Computed values

According to PET-OMat-S (machine-learned potential), a Cu substitutional on Nb in Nb3S4 [P6_3/m] (1 of 12 replaced) has a ΔE_sub of 2.4 eV.

At the HSE level, the (110) surface of Ti4WRu3 [P4/mmm] (6.5 Å film) shows a density of states within about 0.2 eV of the Fermi energy of 0.634 states/eV per atom.

According to r²SCAN, a Cr substitutional on Si in beta-K2SO4-type Ba2SiO4 (1 of 4 replaced) has a computed HOMO-LUMO energy gap ΔEHL of 1.865 eV.

At the r²SCAN level, a neutral Ta-on-Zn antisite in TaPd9Zn2 [P4/mmm] (48-atom cell) shows an avg. 1NN radial relaxation around the defect (+ outward, − inward) of -0.013 Å and a max. displacement of host atoms of 0.049 Å.

According to DFT-LDA, a Bi substitutional on Sb in Hf2GeSb [R3m] (1 of 13 replaced) (remark: doubtful: it includes the strain energy of another functional's geometry) has a ΔE_sub of 0.7 eV.

At the r²SCAN level, a neutral Pt-site vacancy (next to 10 Cu and 2 Ni) in Pt4Ni3Cu9 [Amm2] (32-atom supercell) shows a density of states within about 0.4 eV of the Fermi energy of 0.598 states/eV per atom, a spin polarisation near the Fermi level of -39.41 % and a largest single-site spin moment (m_max) of 0.828 Bohr magnetons.

At the r²SCAN level, CuBS2 [P2_1] shows an average distance from Cu to its 5 nearest neighbors of 2.357 Å.

At the r2SCAN+SOC level, the (010) surface plane of ordered Mg0.2Cd0.2Zn0.6Te [Imm2] (8.8 Å thick film) (remark: doubtful: it includes the strain energy of another functional's geometry) shows an E_surf of 0.3 J/m².

At the vdW-DF-C09 level, a two-dimensional structure of MoReS4 [Cm] (2-layer) shows an E_vac − E_CBM of 4.6 eV.

According to GGA-PBEsol, the (11-20) surface plane of TaTi2C3 [P-3m1] (9.2 Å thick film) has an E_surf of 4.0 J/m².

At the AM05 level, a neutral Bi-site vacancy (8-fold site) in Ba5Bi2O2 [P4/mmm] (36-atom supercell) (remark: doubtful: the moment doesn't fit the electron count, so bands are partly filled on this k-mesh) shows a net spin magnetisation per cell of 0.661 Bohr magnetons and a largest single-site spin moment (m_max) of 0.006 Bohr magnetons.

According to SevenNet-0 (machine-learned potential), RhAgTe4 [P2/m] has a mean atomic volume of 27 Å^3/atom.

According to HSE, a neutral Sr self-interstitial in ordered Ba0.75Sr0.25Au [Im-3m] (32-atom supercell) has a density of states within about 0.4 eV of the Fermi energy of 0.625 states/eV per atom.

According to HSE12s, a neutral Se-site vacancy (next to 1 Ag, 2 Na and 3 Y) in NaY2AgSe4 [P2/m] (32-atom supercell) has a computed maximum bandgap in the neighbourhood of the Fermi energy of 2.325 eV and a computed HOMO-LUMO energy gap ΔEHL of 2.325 eV.

According to rVV10, Nb substituting for Ta in TaWS2Te2 [P-6m2] (25% Nb) (remark: doubtful: the cell isn't fully relaxed) has a density of states within about 0.4 eV of the Fermi energy of 0.666 states/eV per atom.

According to r²SCAN, a Mn substitutional on Cd (next to 2 S, 1 Se and 1 Te) in Cd6S4SeTe [P1] (1 of 12 replaced) has a ΔE_sub of -0.4 eV.

According to evGW0@PBEsol, the (101) surface plane of tetragonal NaAlH4 (4.5 Å thick film) (remark: doubtful) has a computed band gap of 9.0 eV.

At the MEAM (force field) level, L12 CrNi3 shows a mean atomic volume of 11 Å^3/atom.

At the GGA-PBEsol level, the (100) surface plane of Cs4TeHI [I4mm] (8.5 Å thick film) shows a computed smallest valence-to-conduction band gap at the same k-point of 0.848 eV.

According to r²SCAN, PdZn5 [P-62m] has a ΔHf of -0.2 eV per atom.

According to r2SCAN+SOC, a neutral Ga-site vacancy (site 2 of 6) in Ga6N5As [Cm] (24-atom supercell) (remark: doubtful: a label or description may not fit the structure that was computed) has a density of states within about 0.4 eV of the Fermi energy of 0.192 states/eV per atom.

According to HSE, BaAgBiSe3 [P2_1/m] has a shortest interatomic distance of 2.716 Å.

At the r²SCAN level, a neutral Pd-site vacancy (site 4 of 5) in ordered Zr0.5Ti0.5Pd7 [P4/mmm] (32-atom supercell) shows a density of states within about 0.4 eV of the Fermi energy of 0.851 states/eV per atom.

According to PET-OMAD-S (machine-learned potential), a neutral C interstitial in Ta3As [P1] (32-atom cell, As-rich) has a defect formation enthalpy ΔHf of 0.5 eV.